Simulation summary

| compound | space group | theory | remark | GeS₂–GeO₂ mixing energy (P63mc endmembers as reference) [meV atom⁻¹] |
|---|---|---|---|---|
| Ge₄S₇O | Cm | DFT-LDA | doubtful: it includes the strain energy of another functional's geometry | 66.12 |